Simulation summary

| Formula | Space group | Case | Method | Remark | Electron effective mass [m_e] | expt. |
|---|---|---|---|---|---|---|
| C2HfSi | No. 156 | uniaxial strain ε = -0.8% along [1-100] | DFT-PBEsol | - | 0.35 | - |
| zinc-blende BP | - | under +1.12% shear between [110] and [001] | PBE+D4 | doubtful | 0.31 | unstrained BP (zincblende, F-43m): electron mass 0.67 m_e (300 K) |
| B3 BeTe | - | ε = +1% along [111], all other strain components zero | TASK | - | 0.35 | - |
| As2CaMg2 | No. 164 | - | DFT (r2SCAN) | - | 0.39 | - |
| AlBPSb | No. 156 | - | PBEsol+SOC | - | 0.26 | - |
| zinc-blende CdS | F-43m | -1.2% biaxial strain in the (001) plane | PBEsol+D3 | - | 0.13 | unstrained CdS (P63mc): electron mass 0.2 m_e (0 K) |
| AlBN2 | No. 115 | ε_biax = +1% in the (110) plane | optB88-vdW | - | 0.42 | - |
| O3-NaO2Rh | - | ε_biax = -1.5% in the (0001) plane | revPBE | - | 0.86 | - |
| O3-CoNaO2 | No. 166 | - | DFT (LDA) | - | 1.04 | - |
| GaB3P4 | P-43m | - | DFT-PBEsol | doubtful: the gap is so narrow that the bands may be inverted | 0.22 | - |
| CLi2N2 | No. 139 | uniaxial strain ε = -1% along [001] | DFT-PBE | - | 0.78 | - |
| beta-CSi | - | uniaxial strain ε = -1% along [110] | revPBE+D3(BJ) | - | 0.29 | unstrained CSi (zincblende, F-43m): electron mass 0.31 m_e |
| BiNaSe2 | No. 166 | - | PW91 | - | 0.17 | - |
| C2SiTi | No. 156 | uniaxial strain ε = +1.5% along [11-20] | DFT (LDA) | doubtful: the k-points may have missed a band edge, or a crossing of bands | 0.29 | - |
| B1 BaS | - | ε_biax = +1% in the (001) plane | DFT-PBE | doubtful | 0.45 | - |
| AuCs | No. 221 | ε_biax = -2.4% in the (110) plane | WC | doubtful | 0.20 | - |
| half-Heusler IrSbTi | - | - | DFT (r2SCAN) | - | 0.65 | - |
| ordered Ga0.5Al0.5P | No. 122 | - | DFT-PBEsol | doubtful | 0.34 | - |
| Bi2CaMg2 | No. 164 | - | DFT (r2SCAN) | doubtful | 0.30 | - |
| SZn | No. 216 | cell parameters taken from ZnSe | DFT-PBEsol | - | 0.14 | unstrained SZn (zincblende, F-43m): electron mass 0.3 m_e (298 K) |
| cubic Rb2S | - | ε_biax = +1.6% in the (001) plane | DFT-PBEsol | - | 0.33 | - |
| wurtzite MgSe | P63mc | - | PBE+D3(BJ) | - | 0.20 | - |
| ordered CdS0.5Se0.5 | No. 115 | uniaxial strain ε = -1% along [001] | WC | - | 0.07 | - |
| MgCN2 | R-3m | - | DFT-PBEsol | - | 0.94 | - |